{"formula": "reaction Ru(C6H6)(chd)* → Ru(cyclo[CH2CHCHCHCHCH])(C6H6)* + H* on Ru(10-15) precovered with 5.9 O per nm²", "case": "1.69 nm² cell, chd: 1,3-cyclohexadiene", "xc": "rev-vdW-DF2", "remark": "the barrier may be far too high, as the path may not begin at the reactant's lowest pose; the layer rearranges into a higher form than its reference, and a lower one may exist; the search may have missed a lower arrangement of the layer; the barrier may be too low, as DFT didn't follow the whole path", "C–H distance in the transition state, breaking bond [Å]": 1.53, "abs(ν_imag) at the TS, rigid slab [cm-1]": 701, "net adsorbate charge at the transition state from Bader analysis [e]": -0.03, "ΔZPE‡ (forward) [eV]": -0.17}
{"formula": "conversion of surface-bound Rh(N,N′-dimethylacetamidinato)(CO)₂ into Rh(CH₃NC(CH₃)NCH₂)(CO)₂* and an adsorbed H atom on a (111) rhodium surface with 23.5 coadsorbed B atoms per nm²", "case": "1.57 nm² cell, Me-amd: N,N'-dimethylacetamidinate", "xc": "rev-vdW-DF2", "remark": "the layer has a lower arrangement that the search missed; the surface itself rearranges; the search may have missed a lower arrangement of the layer", "C–H distance in the transition state, breaking bond [Å]": 1.39, "abs(ν_imag) at the TS, rigid slab [cm-1]": 462, "net adsorbate charge at the transition state from Bader analysis [e]": -2.93, "ΔZPE‡ (forward) [eV]": -0.13}